First-principles data

Q: What does DFT-r2SCAN give for AgMnTeO6 [P-31c]?
A: The ⟨q_Bader⟩(Ag) is 1.14 e, the ⟨q_Bader⟩(Mn) is 1.99 e, the ⟨q_Bader⟩(Te) is 3.39 e and the ⟨q_Bader⟩(O) is -1.09 e.

Q: What does DFT-r2SCAN give for Li2HgZnF8 [C2/m]?
A: The ⟨q_Bader⟩(Li) is 0.92 e, the ⟨q_Bader⟩(Hg) is 1.71 e, the ⟨q_Bader⟩(Zn) is 1.67 e and the ⟨q_Bader⟩(F) is -0.65 e.